HSE06 gives Zn on Ga's site next to a vacancy of As in CuAu-I ordered InGaAs2 (P-4m2) (an ordered alloy, in its lowest form at each charge) (remark: a charge isn't stable at this strain; not checked against measurements) a change in formation energy at a hydrostatic volume change of -1.5% (charge +2, Fermi level at the valence band top) of 141 meV, a change in formation energy at -2% biaxial strain in the (001) plane (charge +2, Fermi level at the valence band top) of 323 meV and a change in formation energy at -1% strain under uniaxial stress along [100] of the tetragonal cell in the most favourable orientation (charge +2, Fermi level at the valence band top) of 132 meV.

PBEsol gives S$_{Zr}$ in rocksalt zirconium mononitride (remark: not checked against measurements) a change in formation energy at a hydrostatic volume change of -1.5% of 138 meV, a change in formation energy at a hydrostatic volume change of +1.5% of -143 meV, a change in formation energy at -2% biaxial strain in the (001) plane in the most favourable orientation of 205 meV, a change in formation energy at +2% biaxial strain in the (001) plane in the most favourable orientation of -357 meV, a change in formation energy at -1% strain under uniaxial stress along [100] in the most favourable orientation of 51 meV and a change in formation energy at +1% strain under uniaxial stress along [100] in the most favourable orientation of -85 meV.

HSE06 predicts that Sr$_{La}$ in rhombohedral lanthanum aluminum oxide (in its lowest form at each charge) (remark: rough, as the host's stress is far from linear; not checked against measurements) has a change in formation energy at a hydrostatic volume change of -1.5% (charge -1, Fermi level at the valence band top) of 4 meV, a change in formation energy at a hydrostatic volume change of +1.5% (charge -1, Fermi level at the valence band top) of -6 meV, a change in formation energy at -2% biaxial strain in the (001) plane (charge -1, Fermi level at the valence band top) of -20 meV, a change in formation energy at +2% biaxial strain in the (001) plane (charge -1, Fermi level at the valence band top) of -78 meV, a change in formation energy at -1% strain under uniaxial stress along [100] in the most favourable orientation (charge -1, Fermi level at the valence band top) of -80 meV and a change in formation energy at +1% strain under uniaxial stress along [100] in the most favourable orientation (charge -1, Fermi level at the valence band top) of -30 meV.

HSE06 predicts that a Li$_{Ga}$-Sn$_{Ga}$ pair in gallium(III) nitride (in its lowest form at each charge) (remark: not checked against measurements) has a change in formation energy at a hydrostatic volume change of -1.5% (charge 0) of 145 meV, a change in formation energy at a hydrostatic volume change of +1.5% (charge 0) of -150 meV, a change in formation energy at -2% biaxial strain in the (001) plane (charge 0) of 287 meV, a change in formation energy at +2% biaxial strain in the (001) plane (charge 0) of -367 meV, a change in formation energy at -1% strain under uniaxial stress along [100] in the most favourable orientation (charge 0) of 40 meV and a change in formation energy at +1% strain under uniaxial stress along [100] in the most favourable orientation (charge 0) of -76 meV.

HSE06 gives an Al$_{Hf}$-Nb$_{Hf}$ pair in monoclinic hafnium dioxide (P2$_{1}$/c) (in its lowest form at each charge) (remark: the pair may not be bound; the supercell may bias an open shell's anisotropy; not checked against measurements) a change in formation energy at a hydrostatic volume change of -1.5% (charge -2, Fermi level at the valence band top) of -20 meV, a change in formation energy at a hydrostatic volume change of +1.5% (charge -2, Fermi level at the valence band top) of 58 meV, a change in formation energy at -2% biaxial strain in the (001) plane (charge -2, Fermi level at the valence band top) of -180 meV, a change in formation energy at +2% biaxial strain in the (001) plane (charge -2, Fermi level at the valence band top) of 161 meV, a change in formation energy at -1% strain under uniaxial stress along [100] (charge -2, Fermi level at the valence band top) of 74 meV and a change in formation energy at +1% strain under uniaxial stress along [100] (charge -2, Fermi level at the valence band top) of -66 meV.

HSE06 predicts that a Sb$_{Si}$-Se$_{Si}$ pair in silicon (in its lowest form at each charge) has a change in formation energy at a hydrostatic volume change of -1.5% (charge 0) of 132 meV, a change in formation energy at a hydrostatic volume change of +1.5% (charge 0) of -133 meV, a change in formation energy at -2% biaxial strain in the (001) plane in the most favourable orientation (charge 0) of 146 meV, a change in formation energy at -1% strain under uniaxial stress along [110] in the most favourable orientation (charge 0) of 13 meV and a change in formation energy at +1% strain under uniaxial stress along [110] in the most favourable orientation (charge 0) of -86 meV.

HSE06 gives a C$_{O}$-Sc$_{Zr}$ pair in monoclinic zirconium oxide (P2$_{1}$/c) (in its lowest form at each charge) (remark: the supercell may bias an open shell's anisotropy; not checked against measurements) a change in formation energy at a hydrostatic volume change of -1.5% (charge +1, Fermi level at the valence band top) of 56 meV, a change in formation energy at a hydrostatic volume change of +1.5% (charge +1, Fermi level at the valence band top) of -48 meV, a change in formation energy at -2% biaxial strain in the (001) plane (charge +1, Fermi level at the valence band top) of -35 meV, a change in formation energy at +2% biaxial strain in the (001) plane (charge +1, Fermi level at the valence band top) of -78 meV, a change in formation energy at -1% strain under uniaxial stress along [100] (charge +1, Fermi level at the valence band top) of 31 meV and a change in formation energy at +1% strain under uniaxial stress along [100] (charge +1, Fermi level at the valence band top) of -26 meV.

HSE06 predicts that F on O's site next to Hf on Si's site in alpha-quartz SiO2 (P3221) (in its lowest form at each charge) (remark: not checked against measurements) has a change in formation energy at a hydrostatic volume change of -1.5% (charge -1, Fermi level at the valence band top) of 98 meV, a change in formation energy at a hydrostatic volume change of +1.5% (charge -1, Fermi level at the valence band top) of -96 meV, a change in formation energy at -2% biaxial strain in the (001) plane (charge -1, Fermi level at the valence band top) of 265 meV, a change in formation energy at +2% biaxial strain in the (001) plane (charge -1, Fermi level at the valence band top) of -249 meV, a change in formation energy at -1% strain under uniaxial stress along [100] in the most favourable orientation (charge -1, Fermi level at the valence band top) of 12 meV and a change in formation energy at +1% strain under uniaxial stress along [100] in the most favourable orientation (charge -1, Fermi level at the valence band top) of -120 meV.

HSE06 predicts that a Hf$_{Al}$-Zr$_{Al}$ pair in aluminum nitride (in its lowest form at each charge) (remark: not checked against measurements) has a change in formation energy at a hydrostatic volume change of -1.5% (charge -1, Fermi level at the valence band top) of 370 meV, a change in formation energy at a hydrostatic volume change of +1.5% (charge -1, Fermi level at the valence band top) of -362 meV, a change in formation energy at -2% biaxial strain in the (001) plane (charge -1, Fermi level at the valence band top) of 1277 meV, a change in formation energy at +2% biaxial strain in the (001) plane (charge -1, Fermi level at the valence band top) of -1252 meV, a change in formation energy at -1% strain under uniaxial stress along [100] in the most favourable orientation (charge -1, Fermi level at the valence band top) of 211 meV and a change in formation energy at +1% strain under uniaxial stress along [100] in the most favourable orientation (charge -1, Fermi level at the valence band top) of -260 meV.

HSE06 gives a Be$_{Si}$-O$_{C}$ pair in 4H-silicon carbide (in its lowest form at each charge) (remark: not checked against measurements) a change in formation energy at a hydrostatic volume change of -1.5% (charge 0) of -62 meV, a change in formation energy at a hydrostatic volume change of +1.5% (charge 0) of 54 meV, a change in formation energy at -2% biaxial strain in the (001) plane (charge 0) of -122 meV, a change in formation energy at +2% biaxial strain in the (001) plane (charge 0) of 30 meV, a change in formation energy at -1% strain under uniaxial stress along [100] in the most favourable orientation (charge 0) of -65 meV and a change in formation energy at +1% strain under uniaxial stress along [100] in the most favourable orientation (charge 0) of -15 meV.

HSE06 predicts that an Ag$_{Zn}$-V$_{Zn}$ pair in zincblende zinc(II) sulfide (F$\bar{4}$3m) (in its lowest form at each charge) (remark: not checked against measurements) has a change in formation energy at a hydrostatic volume change of -1.5% (charge -1, Fermi level at the valence band top) of 22 meV, a change in formation energy at a hydrostatic volume change of +1.5% (charge -1, Fermi level at the valence band top) of -43 meV, a change in formation energy at +2% biaxial strain in the (001) plane in the most favourable orientation (charge -1, Fermi level at the valence band top) of -225 meV, a change in formation energy at -1% strain under uniaxial stress along [110] in the most favourable orientation (charge -1, Fermi level at the valence band top) of -112 meV and a change in formation energy at +1% strain under uniaxial stress along [110] in the most favourable orientation (charge -1, Fermi level at the valence band top) of -68 meV.

HSE06 gives Y on La's site next to Zr on La's site in hexagonal La2O3 (P-3m1) (in its lowest form at each charge) (remark: not checked against measurements) a change in formation energy at a hydrostatic volume change of -1.5% (charge -1, Fermi level at the valence band top) of -68 meV, a change in formation energy at a hydrostatic volume change of +1.5% (charge -1, Fermi level at the valence band top) of 42 meV, a change in formation energy at -2% biaxial strain in the (001) plane (charge -1, Fermi level at the valence band top) of -342 meV, a change in formation energy at +2% biaxial strain in the (001) plane (charge -1, Fermi level at the valence band top) of 92 meV, a change in formation energy at -1% strain under uniaxial stress along [100] in the most favourable orientation (charge -1, Fermi level at the valence band top) of -95 meV and a change in formation energy at +1% strain under uniaxial stress along [100] in the most favourable orientation (charge -1, Fermi level at the valence band top) of -71 meV.

HSE06 gives an Ag$_{Zn}$-H$_{i}$ pair in zinc(II) oxide (in its lowest form at each charge) (remark: not checked against measurements) a change in formation energy at a hydrostatic volume change of -1.5% (charge +1, Fermi level at the valence band top) of 180 meV, a change in formation energy at a hydrostatic volume change of +1.5% (charge +1, Fermi level at the valence band top) of -179 meV, a change in formation energy at -2% biaxial strain in the (001) plane (charge +1, Fermi level at the valence band top) of 451 meV, a change in formation energy at +2% biaxial strain in the (001) plane (charge +1, Fermi level at the valence band top) of -456 meV, a change in formation energy at -1% strain under uniaxial stress along [100] in the most favourable orientation (charge +1, Fermi level at the valence band top) of 71 meV and a change in formation energy at +1% strain under uniaxial stress along [100] in the most favourable orientation (charge +1, Fermi level at the valence band top) of -65 meV.

HSE06 gives an Y$_{Hf}$-V$_{O}$ pair in HZO (Pc) (an ordered alloy, in its lowest form at each charge) (remark: not checked against measurements) a change in formation energy at a hydrostatic volume change of -1.5% (charge -1, Fermi level at the valence band top) of 101 meV, a change in formation energy at a hydrostatic volume change of +1.5% (charge -1, Fermi level at the valence band top) of -101 meV, a change in formation energy at -2% biaxial strain in the (001) plane (charge -1, Fermi level at the valence band top) of 165 meV, a change in formation energy at +2% biaxial strain in the (001) plane (charge -1, Fermi level at the valence band top) of -197 meV, a change in formation energy at -1% strain under uniaxial stress along [100] (charge -1, Fermi level at the valence band top) of -3 meV and a change in formation energy at +1% strain under uniaxial stress along [100] (charge -1, Fermi level at the valence band top) of 0 meV.

HSE06 gives an Al$_{Sc}$-V$_{O}$ pair in cubic scandium(III) oxide (in its lowest form at each charge) (remark: not checked against measurements) a change in formation energy at a hydrostatic volume change of -1.5% (charge 0) of -136 meV, a change in formation energy at a hydrostatic volume change of +1.5% (charge 0) of 123 meV, a change in formation energy at -2% biaxial strain in the (001) plane in the most favourable orientation (charge 0) of -253 meV, a change in formation energy at +2% biaxial strain in the (001) plane in the most favourable orientation (charge 0) of 134 meV, a change in formation energy at -1% strain under uniaxial stress along [110] in the most favourable orientation (charge 0) of -60 meV and a change in formation energy at +1% strain under uniaxial stress along [110] in the most favourable orientation (charge 0) of 22 meV.

HSE06 gives a Be$_{Ga}$-Hf$_{Ga}$ pair in β-gallia (C2/m) (in its lowest form at each charge) (remark: not checked against measurements) a change in formation energy at a hydrostatic volume change of -1.5% (charge 0) of -20 meV, a change in formation energy at a hydrostatic volume change of +1.5% (charge 0) of 16 meV, a change in formation energy at -2% biaxial strain in the (001) plane (charge 0) of -16 meV, a change in formation energy at +2% biaxial strain in the (001) plane (charge 0) of 8 meV, a change in formation energy at -1% strain under uniaxial stress along [100] (charge 0) of 5 meV and a change in formation energy at +1% strain under uniaxial stress along [100] (charge 0) of -5 meV.

PBEsol gives Li on Ti's site in rock-salt TiC (Fm-3m) (remark: not checked against measurements) a change in formation energy at a hydrostatic volume change of -1.5% of 10 meV, a change in formation energy at a hydrostatic volume change of +1.5% of -18 meV, a change in formation energy at -2% biaxial strain in the (001) plane of -30 meV, a change in formation energy at +2% biaxial strain in the (001) plane of -78 meV, a change in formation energy at -1% strain under uniaxial stress along [100] of -1 meV and a change in formation energy at +1% strain under uniaxial stress along [100] of -13 meV.

HSE06 gives a Ca$_{Al}$-F$_{O}$ pair in sapphire (aluminium oxide) (in its lowest form at each charge) (remark: the supercell may bias an open shell's anisotropy; not checked against measurements) a change in formation energy at a hydrostatic volume change of -1.5% (charge +1, Fermi level at the valence band top) of 324 meV, a change in formation energy at a hydrostatic volume change of +1.5% (charge +1, Fermi level at the valence band top) of -323 meV, a change in formation energy at -2% biaxial strain in the (001) plane (charge +1, Fermi level at the valence band top) of 769 meV, a change in formation energy at +2% biaxial strain in the (001) plane (charge +1, Fermi level at the valence band top) of -564 meV, a change in formation energy at -1% strain under uniaxial stress along [100] in the most favourable orientation (charge +1, Fermi level at the valence band top) of 87 meV and a change in formation energy at +1% strain under uniaxial stress along [100] in the most favourable orientation (charge +1, Fermi level at the valence band top) of -151 meV.

HSE06 predicts that a Ge$_{Si}$-V$_{N}$ pair in beta-silicon nitride (P6$_{3}$/m) (in its lowest form at each charge) (remark: not checked against measurements) has a change in formation energy at a hydrostatic volume change of -1.5% (charge +1, Fermi level at the valence band top) of 37 meV, a change in formation energy at a hydrostatic volume change of +1.5% (charge +1, Fermi level at the valence band top) of -51 meV, a change in formation energy at -2% biaxial strain in the (001) plane (charge +1, Fermi level at the valence band top) of 302 meV, a change in formation energy at +2% biaxial strain in the (001) plane (charge +1, Fermi level at the valence band top) of -464 meV, a change in formation energy at -1% strain under uniaxial stress along [100] in the most favourable orientation (charge +1, Fermi level at the valence band top) of -45 meV and a change in formation energy at +1% strain under uniaxial stress along [100] in the most favourable orientation (charge +1, Fermi level at the valence band top) of -122 meV.

HSE06 predicts that a C$_{N}$-C$_{N}$ pair in c-boron nitride (in its lowest form at each charge) (remark: not checked against measurements) has a change in formation energy at a hydrostatic volume change of -1.5% (charge 0) of 131 meV, a change in formation energy at a hydrostatic volume change of +1.5% (charge 0) of -131 meV, a change in formation energy at -2% biaxial strain in the (001) plane in the most favourable orientation (charge 0) of -119 meV, a change in formation energy at +2% biaxial strain in the (001) plane in the most favourable orientation (charge 0) of -449 meV, a change in formation energy at -1% strain under uniaxial stress along [110] in the most favourable orientation (charge 0) of -155 meV and a change in formation energy at +1% strain under uniaxial stress along [110] in the most favourable orientation (charge 0) of -116 meV.

HSE06 gives a N$_{O}$-V$_{O}$ pair in tetragonal hafnium orthosilicate (I4$_{1}$/amd) (in its lowest form at each charge) (remark: not checked against measurements) a change in formation energy at a hydrostatic volume change of -1.5% (charge +1, Fermi level at the valence band top) of 50 meV, a change in formation energy at a hydrostatic volume change of +1.5% (charge +1, Fermi level at the valence band top) of -63 meV, a change in formation energy at -2% biaxial strain in the (001) plane (charge +1, Fermi level at the valence band top) of 71 meV, a change in formation energy at +2% biaxial strain in the (001) plane (charge +1, Fermi level at the valence band top) of -138 meV, a change in formation energy at -1% strain under uniaxial stress along [100] in the most favourable orientation (charge +1, Fermi level at the valence band top) of -38 meV and a change in formation energy at +1% strain under uniaxial stress along [100] in the most favourable orientation (charge +1, Fermi level at the valence band top) of -101 meV.

HSE06 predicts that a Si$_{Ge}$-F$_{i}$ pair in germanium (in its lowest form at each charge) has a change in formation energy at a hydrostatic volume change of -1.5% (charge -1, Fermi level at the valence band top) of 27 meV, a change in formation energy at a hydrostatic volume change of +1.5% (charge -1, Fermi level at the valence band top) of -27 meV, a change in formation energy at -2% biaxial strain in the (001) plane in the most favourable orientation (charge -1, Fermi level at the valence band top) of -51 meV, a change in formation energy at +2% biaxial strain in the (001) plane in the most favourable orientation (charge -1, Fermi level at the valence band top) of -223 meV, a change in formation energy at -1% strain under uniaxial stress along [110] in the most favourable orientation (charge -1, Fermi level at the valence band top) of -67 meV and a change in formation energy at +1% strain under uniaxial stress along [110] in the most favourable orientation (charge -1, Fermi level at the valence band top) of -66 meV.

HSE06 gives Pd on C's site in C (Fd-3m) (in its lowest form at each charge) a change in formation energy at a hydrostatic volume change of -1.5% (charge +1, Fermi level at the valence band top) of 534 meV, a change in formation energy at a hydrostatic volume change of +1.5% (charge +1, Fermi level at the valence band top) of -520 meV, a change in formation energy at -2% biaxial strain in the (001) plane in the most favourable orientation (charge +1, Fermi level at the valence band top) of 1324 meV, a change in formation energy at +2% biaxial strain in the (001) plane in the most favourable orientation (charge +1, Fermi level at the valence band top) of -1065 meV, a change in formation energy at -1% strain under uniaxial stress along [110] in the most favourable orientation (charge +1, Fermi level at the valence band top) of 308 meV and a change in formation energy at +1% strain under uniaxial stress along [110] in the most favourable orientation (charge +1, Fermi level at the valence band top) of -339 meV.

RPBE gives Pt$_{Co}$ in cubic cobalt (Fm$\bar{3}$m) (remark: this method missed its lab check) a change in formation energy at a hydrostatic volume change of -1.5% of 104 meV, a change in formation energy at a hydrostatic volume change of +1.5% of -97 meV, a change in formation energy at -2% biaxial strain in the (111) plane of 220 meV, a change in formation energy at +2% biaxial strain in the (111) plane of -175 meV, a change in formation energy at -1% strain under uniaxial stress along [100] of 19 meV and a change in formation energy at +1% strain under uniaxial stress along [100] of -17 meV.

HSE06 gives Ta$_{i}$ in gallium(III) arsenide (in its lowest form at each charge) a change in formation energy at a hydrostatic volume change of -1.5% (charge +2, Fermi level at the valence band top) of 113 meV, a change in formation energy at a hydrostatic volume change of +1.5% (charge +2, Fermi level at the valence band top) of -106 meV, a change in formation energy at -2% biaxial strain in the (001) plane in the most favourable orientation (charge +2, Fermi level at the valence band top) of 344 meV, a change in formation energy at +2% biaxial strain in the (001) plane in the most favourable orientation (charge +2, Fermi level at the valence band top) of 120 meV, a change in formation energy at -1% strain under uniaxial stress along [110] in the most favourable orientation (charge +2, Fermi level at the valence band top) of 160 meV and a change in formation energy at +1% strain under uniaxial stress along [110] in the most favourable orientation (charge +2, Fermi level at the valence band top) of 27 meV.

HSE06 predicts that Rh on Ga's site in zinc-blende GaP (F-43m) (in its lowest form at each charge) (remark: the spin is unsure; not checked against measurements) has a change in formation energy at a hydrostatic volume change of -1.5% (charge 0) of -52 meV, a change in formation energy at a hydrostatic volume change of +1.5% (charge 0) of 50 meV, a change in formation energy at -2% biaxial strain in the (001) plane in the most favourable orientation (charge 0) of -242 meV, a change in formation energy at +2% biaxial strain in the (001) plane in the most favourable orientation (charge 0) of -85 meV, a change in formation energy at -1% strain under uniaxial stress along [110] in the most favourable orientation (charge 0) of -55 meV and a change in formation energy at +1% strain under uniaxial stress along [110] in the most favourable orientation (charge 0) of -94 meV.

HSE06 predicts that Sn on In's site next to a vacancy of P in zinc-blende InP (F-43m) (in its lowest form at each charge) has a change in formation energy at a hydrostatic volume change of -1.5% (charge 0) of -97 meV, a change in formation energy at a hydrostatic volume change of +1.5% (charge 0) of 76 meV, a change in formation energy at +2% biaxial strain in the (001) plane in the most favourable orientation (charge 0) of -9 meV, a change in formation energy at -1% strain under uniaxial stress along [110] in the most favourable orientation (charge 0) of -128 meV and a change in formation energy at +1% strain under uniaxial stress along [110] in the most favourable orientation (charge 0) of -25 meV.

HSE06 gives a Ge$_{Y}$-N$_{O}$ pair in cubic yttrium(III) oxide (in its lowest form at each charge) (remark: not checked against measurements) a change in formation energy at a hydrostatic volume change of -1.5% (charge -2, Fermi level at the valence band top) of 155 meV, a change in formation energy at a hydrostatic volume change of +1.5% (charge -2, Fermi level at the valence band top) of -161 meV, a change in formation energy at -2% biaxial strain in the (001) plane in the most favourable orientation (charge -2, Fermi level at the valence band top) of 93 meV, a change in formation energy at +2% biaxial strain in the (001) plane in the most favourable orientation (charge -2, Fermi level at the valence band top) of -380 meV, a change in formation energy at -1% strain under uniaxial stress along [110] in the most favourable orientation (charge -2, Fermi level at the valence band top) of -1 meV and a change in formation energy at +1% strain under uniaxial stress along [110] in the most favourable orientation (charge -2, Fermi level at the valence band top) of -90 meV.

HSE06 gives a Mo$_{In}$-O$_{i}$ pair in bixbyite indium sesquioxide (Ia$\bar{3}$) (in its lowest form at each charge) (remark: not checked against measurements) a change in formation energy at a hydrostatic volume change of -1.5% (charge +1, Fermi level at the valence band top) of 29 meV, a change in formation energy at a hydrostatic volume change of +1.5% (charge +1, Fermi level at the valence band top) of -38 meV, a change in formation energy at -2% biaxial strain in the (001) plane in the most favourable orientation (charge +1, Fermi level at the valence band top) of 58 meV, a change in formation energy at +2% biaxial strain in the (001) plane in the most favourable orientation (charge +1, Fermi level at the valence band top) of -78 meV, a change in formation energy at -1% strain under uniaxial stress along [110] in the most favourable orientation (charge +1, Fermi level at the valence band top) of -45 meV and a change in formation energy at +1% strain under uniaxial stress along [110] in the most favourable orientation (charge +1, Fermi level at the valence band top) of -54 meV.

HSE06 predicts that Al on Mg's site next to a vacancy of Mg in MgO (Fm-3m) (in its lowest form at each charge) (remark: the supercell may bias an open shell's anisotropy; not checked against measurements) has a change in formation energy at a hydrostatic volume change of -1.5% (charge 0) of -45 meV, a change in formation energy at a hydrostatic volume change of +1.5% (charge 0) of 38 meV, a change in formation energy at -2% biaxial strain in the (001) plane in the most favourable orientation (charge 0) of -128 meV, a change in formation energy at +2% biaxial strain in the (001) plane in the most favourable orientation (charge 0) of 26 meV, a change in formation energy at -1% strain under uniaxial stress along [110] in the most favourable orientation (charge 0) of -32 meV and a change in formation energy at +1% strain under uniaxial stress along [110] in the most favourable orientation (charge 0) of -3 meV.

PBEsol gives Au$_{Ta}$ in rocksalt tantalum monocarbide (remark: a doubtful electronic state; not checked against measurements) a change in formation energy at a hydrostatic volume change of -1.5% of 121 meV, a change in formation energy at a hydrostatic volume change of +1.5% of -122 meV, a change in formation energy at -2% biaxial strain in the (001) plane of 178 meV, a change in formation energy at -1% strain under uniaxial stress along [100] of 46 meV and a change in formation energy at +1% strain under uniaxial stress along [100] of -72 meV.